Task: estimate the r2SCAN+rVV10//rev-vdW-DF2 result for AlH(CH3) adsorbed on Al-terminated Al3Ta(110) precovered with 5.7 I per nm² (1.4 nm² cell) (remark: the same calculation in rev-vdW-DF2 missed its lab check on clean surfaces; the layer rearranges into a higher form than its reference, and a lower one may exist; an adsorbed state may be short-lived).
Answer: energy of formation from Al(s) and CH₄(g) -0.27 eV and change in adsorption energy relative to the clean surface (positive = weaker binding) -0.27 eV

Task: estimate the DD-PBE0 result for F_i in a-In-Ga-O (In:Ga = 2:1) (site where it relaxes to a fluoride ion in the -1 charge state, F coordinated to Ga (1.98 Å) and In (2.26 Å), Fermi level at the CBM, relative to ½F₂) (remark: a learned potential made the glass; not checked against measurements; one site in one model).
Answer: energy required to form the defect in charge state -1 -3.25 eV

Q: What does HSE06 give for hydrogen interstitial near the heterointerface of an amorphous HfO₂ film on amorphous In₂O₃ (within amorphous In₂O₃, 3.2 Å off interface 1, attached to 1 O in charge state q = +1, to 1 In in charge state q = -1, electron chemical potential at the VBM of a-In₂O₃, H₂ molecules as reference) (remark: one site in one model; not converged with the cell's size; not checked against measurements)?
A: The formation energy of the -1 charge state is 3.81 eV.

Task: estimate the rev-vdW-DF2 result for COOH adsorbed on the (211) surface of rhodium precovered with 1.7 hfac per nm² (1.78 nm² cell, hfac: hexafluoroacetylacetonate) (remark: this method missed its lab check on clean surfaces; the layer has a lower arrangement that the search missed; the search may have missed a lower arrangement of the layer).
Answer: formation energy w.r.t. H₂O(g) + CH₄(g) + H₂(g) 0.73 eV

Task: estimate the HISS result for near-interface N_O in an a-Al₂O₃/a-InGaZnO₄ stack (2.6 Å into the amorphous Al2O3 from interface 2, at a site bonded to 2 Al, Fermi level at the VBM of amorphous InGaZnO4, against N2 molecules and O2 molecules) (remark: one site in one model; its depth differs with its charge; not checked against measurements).
Answer: formation energy of the +1 charge state 2.97 eV

Q: What does HISS give for H_i in a-In-Ti-O (In:Ti = 5:1) (mean over sites, Fermi level at the conduction band minimum, against ½H₂) (remark: a learned potential made the glass; not checked against measurements; single trapped electrons weren't searched, and may be lower in hybrids; some of its traps are shallow in r2SCAN, and may ionise in a larger cell)?
A: The energy required to form the defect in charge state -1 is 0.20 eV.

Q: What does optB88-vdW//rev-vdW-DF2 give for Al(acac)I adsorbed on Al-terminated Ni2Al3(10-11) (acac: acetylacetonate) (remark: the same calculation in rev-vdW-DF2 missed its lab check)?
A: The energy of formation from Al(s), CH₄(g), H₂O(g), HI(g) and H₂(g) is -0.45 eV.

Q: What does HISS give for O vacancy in the vicinity of the a-SiO₂/a-ZrO₂ interface (d = 1.4 Å from interface 2 into a-SiO₂, first shell 2 Si / 1 Zr, E_F = E_V (a-ZrO₂), μ ref. O₂ molecule) (remark: one site in one model; not checked against measurements)?
A: The formation energy of the +2 charge state is -2.53 eV, the formation energy of the +1 charge state is 2.29 eV and the formation energy of the 0 charge state is 6.04 eV.